transition-state theory on rev-vdW-DF2//r2SCAN+rVV10 run on amorphous Al2O3 with 7.2 OH per 100 Å² of surface, reaction C3H9OSi* + H2 → C3H10OSi + H* at a full inhibitor layer of hexamethyldisilazane (bound by SiMe3(NHSiMe3) + H* → SiC3H9* + SiC3H11N; 2.7 per nm²), supercell area 1.11 nm², p_gas = 10 Pa (remark: r2SCAN+rVV10 missed its lab check on layers' densities and losses; one patch of a glass that a learned potential made; the slab has a lower form) finished: Arrhenius activation energy Ea with the adsorbed state as initial state, T = 250 °C = 1.67 eV, log10 of the surface reaction rate constant relative to the adsorbed state, k in s⁻¹, T = 250 °C = -5.6, log10(k_rev/s⁻¹) at 250 °C = 7.9, EA (Arrhenius) for volatile product desorption at 250 °C = 0.97 eV, log10[k_des(product) (s⁻¹)] at 250 °C = 9.1, lg of the reactive collision probability at the surface at 250 °C = -19.0
transition-state theory on optB88-vdW//r2SCAN+rVV10 run on amorphous SiO2 with 4.1 OH per 100 Å² of surface, reaction O-H* + MoO2Cl2 → O-MoO2Cl* + HCl at a full inhibitor layer of (dimethylamino)trimethylsilane (bound by SiMe3(NMe2) + H* → SiC3H9* + C2H7N; 2.8 per nm²), less one molecule per cell,, supercell area 1.45 nm², p_gas = 10 Pa (remark: not checked against measurements; one patch of a glass that a learned potential made; the slab has a lower form; with estimated vibrations) finished: Arrhenius activation energy Ea with the adsorbed state as initial state, T = 400 °C = 0.75 eV, log10 of the surface reaction rate constant relative to the adsorbed state, k in s⁻¹, T = 400 °C = 7.6, log10(k_rev/s⁻¹) at 400 °C = 9.4, EA (Arrhenius) for volatile product desorption at 400 °C = 0.33 eV, log10[k_des(product) (s⁻¹)] at 400 °C = 12.5, lg of the reactive collision probability at the surface at 400 °C = -5.6
transition-state theory on rev-vdW-DF2//r2SCAN+rVV10 run on bare Cu(111), reaction CH3O3S* + H2 → MeSO3H + H* at a full inhibitor layer of methanesulfonic acid (bound by MeSO3H → CH3SO3* + ½ H2; 5.4 per nm²), 1.48 nm² cell, gas at 10 Pa (remark: r2SCAN+rVV10 missed its lab check on layers' densities and losses) finished: Arrhenius activation energy Ea with the adsorbed state as initial state, T = 250 °C = 0.44 eV, log10 of the surface reaction rate constant relative to the adsorbed state, k in s⁻¹, T = 250 °C = 8.2, log10(k_rev/s⁻¹) at 250 °C = 4.7, EA (Arrhenius) for volatile product desorption at 250 °C = 0.70 eV, log10[k_des(product) (s⁻¹)] at 250 °C = 12.0, lg of the reactive collision probability at the surface at 250 °C = -9.2
transition-state theory on HSE06-D3(BJ)//r2SCAN+rVV10 run on hydroxylated m-ZrO2(-111) with 4.5 bridging OH/nm², reaction Ru(tmm)(CO)3 → Ru(tmm)(CO)2* + CO (Ru(tmm)(CO)3 = tricarbonyl(trimethylenemethane)ruthenium), supercell area 1.33 nm², p_gas = 10 Pa (remark: r2SCAN+rVV10 missed its lab check on sticking probabilities) finished: Arrhenius activation energy Ea with the adsorbed state as initial state, T = 250 °C = 1.58 eV, log10 of the surface reaction rate constant relative to the adsorbed state, k in s⁻¹, T = 250 °C = -2.5, log10(k_rev/s⁻¹) at 250 °C = 8.8, lg of the reactive collision probability at the surface at 250 °C = -12.4
transition-state theory on ωB97M-V//r2SCAN+rVV10 run on amorphous Si3N4 with 4.3 NH2 and 4.3 NH per nm², reaction N-H* + Hf(NMe2)4 → N-Hf(NMe2)3* + HNMe2 (Hf(NMe2)4 = tetrakis(dimethylamido)hafnium), 1.16 nm² cell, gas at 10 Pa (remark: r2SCAN+rVV10 missed its lab check on sticking probabilities; crowded by its periodic images; its edge-sharing tetrahedra may be unusually reactive; one patch of a glass that a learned potential made; the adsorbed molecule has a nearly broken bond; the slab has a lower form) finished: Arrhenius activation energy Ea with the adsorbed state as initial state, T = 250 °C = 0.37 eV, log10 of the surface reaction rate constant relative to the adsorbed state, k in s⁻¹, T = 250 °C = 9.5
transition-state theory on r2SCAN+rVV10 run on pristine (100) surface of TiN, reaction InCp → In* + C5H5* (InCp = (cyclopentadienyl)indium), supercell area 1.16 nm², p_gas = 10 Pa (remark: this method missed its lab check on sticking probabilities; a lower path may exist; its electronic state is in doubt) finished: Arrhenius activation energy Ea with the adsorbed state as initial state, T = 250 °C = 0.36 eV, log10(ν / s⁻¹) of the reaction out of the adsorbed state at 250 °C = 12.4, log10 of the surface reaction rate constant relative to the adsorbed state, k in s⁻¹, T = 250 °C = 8.9, log10 of the gross forward rate per site in s⁻¹ at 250 °C, not corrected for the reverse reaction = 3.5
transition-state theory on optB88-vdW//r2SCAN+rVV10 run on amorphous HfO2 with 6.7 OH per 100 Å² of surface, reaction O-H* + MoCl5 → O-MoCl4* + HCl at a full inhibitor layer of 3-hexyne (bound by hexyne + H* → C6H11*; 2.5 per nm²), less one molecule per cell,, supercell area 1.19 nm², p_gas = 10 Pa (remark: not checked against measurements; from a constrained structure, not a true saddle; one patch of a glass that a learned potential made; the true top may be higher; with estimated vibrations) finished: Arrhenius activation energy Ea with the adsorbed state as initial state, T = 400 °C = 0.00 eV, log10 of the surface reaction rate constant relative to the adsorbed state, k in s⁻¹, T = 400 °C = 12.9, lg of the reactive collision probability at the surface at 400 °C = 0.0
transition-state theory on optB88-vdW//r2SCAN+rVV10 run on amorphous Ta2O5 with 4.7 OH per nm², reaction OH* + AcOH → OAc* + H2O (AcOH = acetic acid), 1.27 nm² cell, gas at 10 Pa (remark: r2SCAN+rVV10 missed its lab check on sticking probabilities; an approximate top, which may be no true saddle; one patch of a glass that a learned potential made; the slab has a lower form; with estimated vibrations) finished: Arrhenius activation energy Ea with the adsorbed state as initial state, T = 250 °C = 0.33 eV, log10 of the surface reaction rate constant relative to the adsorbed state, k in s⁻¹, T = 250 °C = 9.2, log10(k_rev/s⁻¹) at 250 °C = 12.6, lg of the reactive collision probability at the surface at 250 °C = 0.0
transition-state theory on r2SCAN+rVV10 run on bare Mo(110), reaction MoCl5 → MoCl4* + Cl* at a full inhibitor layer of phenol (bound by phenol → C6H5O* + ½ H2; 2.6 per nm²), 1.54 nm² cell, gas at 10 Pa (remark: not checked against measurements; each molecule is taken to wait as the bound ion; the adsorbed precursor is ionized, so this holds only at about one per cell; with estimated vibrations) finished: Arrhenius activation energy Ea with the adsorbed state as initial state, T = 400 °C = 0.54 eV, log10(ν / s⁻¹) of the reaction out of the adsorbed state at 400 °C = 12.0, log10 of the surface reaction rate constant relative to the adsorbed state, k in s⁻¹, T = 400 °C = 8.0, log10 of the gross forward rate per site in s⁻¹ at 400 °C, not corrected for the reverse reaction = 4.1
transition-state theory on optB88-vdW//r2SCAN+rVV10 run on bare (0001) face of ruthenium, reaction Hf(NMe2)4 → C8H23HfN4* + H* (by C-H scission; Hf(NMe2)4 = tetrakis(dimethylamido)hafnium) at a full inhibitor layer of methanethiol (bound by MeSH → CH3S* + ½ H2; 6.3 per nm²), supercell area 1.57 nm², p_gas = 10 Pa (remark: not checked against measurements; with estimated vibrations) finished: Arrhenius activation energy Ea with the adsorbed state as initial state, T = 250 °C = 1.90 eV, log10 of the surface reaction rate constant relative to the adsorbed state, k in s⁻¹, T = 250 °C = -9.7, log10(k_rev/s⁻¹) at 250 °C = 6.2, lg of the reactive collision probability at the surface at 250 °C = -21.7
transition-state theory on optB88-vdW//r2SCAN+rVV10 run on bare (110) face of tungsten, reaction SiMe2(C2H4CF3)(NMe2) → C7H15F3NSi* + H* (by C-H scission; SiMe2(C2H4CF3)(NMe2) = (dimethylamino)dimethyl(3,3,3-trifluoropropyl)silane), supercell area 1.13 nm², p_gas = 10 Pa (remark: r2SCAN+rVV10 missed its lab check on sticking probabilities) finished: Arrhenius activation energy Ea with the adsorbed state as initial state, T = 250 °C = 0.32 eV, log10 of the surface reaction rate constant relative to the adsorbed state, k in s⁻¹, T = 250 °C = 9.2, log10(k_rev/s⁻¹) at 250 °C = 1.9, lg of the reactive collision probability at the surface at 250 °C = 0.0
transition-state theory on rev-vdW-DF2//r2SCAN+rVV10 run on native oxide of tungsten, modeled as amorphous WO3 with 4.1 OH per nm², reaction [C4H12NSi]H* + Hf(NMe2)4 → [C4H12NSi]Hf(NMe2)3* + HNMe2 (Hf(NMe2)4 = tetrakis(dimethylamido)hafnium) at a full inhibitor layer of bis(dimethylamino)dimethylsilane (bound by SiMe2(NMe2)2 + 2 H* → SiC4H13N* + C2H7N; 2.0 per nm²), less one molecule per cell,, supercell area 1.46 nm², p_gas = 10 Pa (remark: not checked against measurements; one patch of a glass that a learned potential made; with estimated vibrations) finished: Arrhenius activation energy Ea with the adsorbed state as initial state, T = 250 °C = 0.88 eV, log10 of the surface reaction rate constant relative to the adsorbed state, k in s⁻¹, T = 250 °C = 2.7, log10(k_rev/s⁻¹) at 250 °C = 5.8, EA (Arrhenius) for volatile product desorption at 250 °C = 0.52 eV, log10[k_des(product) (s⁻¹)] at 250 °C = 10.5, lg of the reactive collision probability at the surface at 250 °C = -9.5
transition-state theory on rev-vdW-DF2//r2SCAN+rVV10 run on (2×1)-reconstructed Si0.5Ge0.5(100) with each dimer atom capped by one Cl, reaction Cl* + Ge2H6 → H* + GeH2(GeH3)Cl, supercell area 1.22 nm², p_gas = 10 Pa (remark: this method missed its lab check on sticking probabilities; a lower path may exist; a lower, reacted state exists; one random arrangement of the alloy) finished: Arrhenius activation energy Ea with the adsorbed state as initial state, T = 250 °C = 1.24 eV, log10 of the surface reaction rate constant relative to the adsorbed state, k in s⁻¹, T = 250 °C = -0.4, log10(k_rev/s⁻¹) at 250 °C = 3.9, lg of the reactive collision probability at the surface at 250 °C = -14.6
transition-state theory on HSE06-D3(BJ)//r2SCAN+rVV10 run on amorphous TiO2 with 4.1 OH per 100 Å² of surface, reaction [C2H5O]* + Ru(tmm)(CO)3 → [C2H5O]Ru(tmm)(CO)2* + CO (Ru(tmm)(CO)3 = tricarbonyl(trimethylenemethane)ruthenium) at a full inhibitor layer of ethanol (bound by EtOH + OH* → C2H5O* + H2O; 4.1 per nm²), supercell area 1.46 nm², p_gas = 10 Pa (remark: not checked against measurements; an unconfirmed saddle; one patch of a glass that a learned potential made; with estimated vibrations) finished: Arrhenius activation energy Ea with the adsorbed state as initial state, T = 250 °C = 1.69 eV, log10 of the surface reaction rate constant relative to the adsorbed state, k in s⁻¹, T = 250 °C = -3.5, log10(k_rev/s⁻¹) at 250 °C = 9.1, lg of the reactive collision probability at the surface at 250 °C = -14.8
transition-state theory on rev-vdW-DF2//r2SCAN+rVV10 run on H-terminated Si(100)-(2×1), one H per surface dimer atom, reaction Si-H* + PCl3 → Si-Cl* + PHCl2, supercell area 1.18 nm², p_gas = 10 Pa (remark: this method missed its lab check on sticking probabilities) finished: Arrhenius activation energy Ea with the adsorbed state as initial state, T = 250 °C = 1.08 eV, log10 of the surface reaction rate constant relative to the adsorbed state, k in s⁻¹, T = 250 °C = 2.1, log10(k_rev/s⁻¹) at 250 °C = -2.7, lg of the reactive collision probability at the surface at 250 °C = -11.7